Computed values

r2SCAN + spin-orbit coupling run on α-WB (remark: not checked against measurements) finished: dimensionless electron–phonon coupling λel-ph = 0.471, transport e-ph coupling strength in the a direction, λtr,a = 0.546, λtr,c = 0.458, ω_log = 24.6 meV
PBEsol run on molybdenum boride (MoB) [I41/amd, No. 141] (remark: not checked against measurements) finished: dimensionless electron–phonon coupling λel-ph = 0.383, transport e-ph coupling strength in the a direction, λtr,a = 0.414, λtr,c = 0.371, ω_log = 31.9 meV
RPBE run on CaAg2 intermetallic [Imma, No. 74] (remark: not checked against measurements) finished: dimensionless electron–phonon coupling λel-ph = 0.200, transport e-ph coupling strength in the a direction, λtr,a = 0.169, λtr along the b axis = 0.201, λtr,c = 0.177, ω_log = 8.32 meV
r2SCAN + spin-orbit coupling run on Ni2AuSn4 intermetallic [R-3m, No. 166] (remark: not checked against measurements) finished: dimensionless electron–phonon coupling λel-ph = 0.284, transport e-ph coupling strength in the a direction, λtr,a = 0.293, λtr,c = 0.301, ω_log = 12.2 meV